| compound | space group | method | result |
|---|---|---|---|
| Li2SrP2O7 | R32 | DFT (r2SCAN) | energy of formation -2.70 eV per atom |
| CaAg5Zn7 | Imm2 | DFT (r2SCAN) | plasma frequency 5.39 eV; rms Fermi velocity 7.64 ×10⁵ m/s; resistivity times mean free path 14.1 ×10⁻¹⁶ Ω m²; lowest plasma frequency 5.20 eV; highest plasma frequency 5.57 eV; resistivity times mean free path along best axis 13.3 ×10⁻¹⁶ Ω m² |
| BiMnF5 | C2/c | r²SCAN+U | distance to the next valence band of its spin 0.27 eV |
| Zr2Ni3AgAl2 | P3m1 | DFT (r2SCAN) | electrons per atom (filled shells, Zr 4d) 3.1; band centre from the Fermi level (filled shells, Zr 4d) -2.34 eV; electrons per atom (filled shells, Ni 3d) 8.8; band centre from the Fermi level (filled shells, Ni 3d) -2.14 eV; electrons per atom (filled shells, Ag 4d) 9.6; band centre from the Fermi level (filled shells, Ag 4d) -5.84 eV |